1. α-cristobalite SiO2(101) surface with 4.9 single silanol groups/nm², reaction O-Si(OEt)3* + H2 → O-SiH(OEt)2* + EtOH (co-reactant's ligand exchange; following O-H* + Si(OEt)4 → O-Si(OEt)3* + EtOH; the grafted Si is bonded to one O of the surface), 1.63 nm² cell: RPBE//r2SCAN+rVV10 (remark: r2SCAN+rVV10 missed its lab check on barriers) forward barrier from the adsorbed state 2.22 eV, TS energy relative to isolated reactants 2.25 eV, reverse activation energy relative to the adsorbed products 1.48 eV, effective activation barrier E_eff (maximum height of any state above any preceding state, desorption included) 2.25 eV
2. Ge(001) surface with a 2×1 surface unit cell and H termination, reaction GeH3SiH3(g) + H* → GeH3* + SiH4(g) (exchange with a surface group; the molecule's Ge atom gives one of its own H atoms to the leaving group, and takes the surface's) at a surface Ge atom, 2.56 nm² cell: HSE06-D3(BJ)//r2SCAN+rVV10 (remark: not checked against measurements; the saddle covers only part of the step) Ea (relative to the adsorbed state) 1.56 eV, ETS relative to separated reactants 1.00 eV, reverse activation energy from the adsorbed products 1.82 eV, ΔE‡_overall, largest rise from any state to a subsequent one, desorption step included 1.56 eV
3. otherwise hydrogen-terminated Si(110) surface, reaction Si3H8(g) → Si2H5* + SiH3* (dissociative adsorption) at two top atoms that face each other across a trough (bare Si and bare Si), 1.25 nm² cell: rev-vdW-DF2//r2SCAN+rVV10 (remark: r2SCAN+rVV10 missed its lab check on barriers) Ea (relative to the adsorbed state) 0.47 eV, ETS relative to separated reactants -0.09 eV, energy barrier of the reverse step 2.42 eV, effective energy barrier (largest climb from any state to any later state on the path) 0.47 eV
4. β-Si3N4(0001) with 6.0 OH and 6.0 NH per nm², etch step (*N)2SiF2 + HF(g) + H2O(g) → (*N)SiF3 + *NH + H2O(g) (HF breaking the Si-N back bond, with H2O as the proton's relay; once the site has reacted with 1 HF; the site also has a dative bond to *NH2), 1.50 nm² cell: HSE06-D3(BJ)//r2SCAN+rVV10 (remark: r2SCAN+rVV10 missed its lab check on barriers; a lower path may exist; the saddle may be that of another motion; the surface is metastable, as it has a lower form) forward barrier from the adsorbed state 1.55 eV, TS energy relative to isolated reactants 0.14 eV, reverse activation energy relative to the adsorbed products 1.28 eV, ΔE_overall (maximum of later-state minus earlier-state energy, incl. desorption) 1.55 eV